Within PBE+D3(BJ), a 2D sheet of 2H-TaS$_2$ (4L) is found to have an average nearest-neighbor distance of 2.468 Å, a vertical height h between the lowest and highest atoms of 21.20 Å and an average spacing between adjacent layers of 6.019 Å.
Within GGA-PBE, AlInPAs (space group I2$_1$2$_1$2$_1$, #24) is found to have a mean atomic volume of 24.8 Å^3/atom.
The (100) surface of SnP (space group I4mm) (7.7 Å film) was studied in GGA-PBE (remark: doubtful), where its density of electronic states g(E) within roughly 0.2 eV on either side of the Fermi level equals 0.387 states/eV per atom.
Within GGA-PBEsol, the (11$\bar{2}$0) surface plane of Cu$_2$InAlO$_4$ (space group P$\bar{3}$m1, #164) (6.1 Å thick) is found to have an average nearest-neighbor distance of 1.851 Å, a slab thickness between the outermost nuclei of 5.091 Å and a min. internuclear distance of 1.805 Å.
Within GGA-PBE, a film with its surfaces parallel to the (0001) planes of Co (roughly 10 Å in thickness, outermost Co sites occupied by Cu) is found to have an average nearest-neighbor distance of 2.478 Å, a vertical height h between the lowest and highest atoms of 8.283 Å and a nearest-neighbour separation between a substitutional atom and the host film of 2.570 Å.
Within PBE+D3(BJ), a Si-for-Ga substitution (Si$_\text{Ga}$) (site 5 of 8) in Ga$_8$Se$_5$S$_3$ (space group P3m1, #156) (dopant: Si, 4.17%) (remark: doubtful) is found to have a net μ$_{spin}$ per cell of 0.121 μB and a maximum site-projected spin moment of 0.004 μB.
Ag$_2$Ga$_2$Se$_3$S (space group C2, #5) was studied in GGA-PBEsol, where its density equals 5.559 g/cm^3, its average nearest-neighbor distance equals 2.389 Å, its unit cell dimension a equals 12.33 Å, its b-axis lattice constant equals 5.904 Å, its c-axis lattice parameter equals 5.793 Å and its angle β between the conventional lattice vectors a and c equals 117.8 degrees.
Within GGA-PBEsol, ZnCd$_5$S$_6$ (space group P31m, #157) is found to have a mean atomic volume of 23.8 Å^3/atom.
Within PBE+D3(BJ), Bi$_4$Sb$_4$SeS$_5$Te$_6$ (space group Pm, #6) is found to have an average nearest-neighbor distance around S (CN = 3) of 2.865 Å and an average nearest-neighbor distance around Se (CN = 3) of 2.993 Å.
The (110) surface of zinc-blende AlAs (space group F-43m) (4.1 Å film) was studied in GGA-PBE, where its E$_{vac}$ − E$_{CBM}$ equals 3.69 eV. In experiments on AlAs (F-43m), the electron affinity is 3.5 eV (approximate value).
The (010) surface plane of TiSi (space group Cmmm, #65) (6.2 Å thick) was studied in GGA-PBEsol, where its E$_{vac}$ − E$_F$ equals 3.65 eV.
Within GGA-PBE, a neutral Ge-on-Se antisite in a sheet of GeSb2SeTe3 (28-atom cell, from the pure elements) is found to have an E$_{form}$ of 1.60 eV.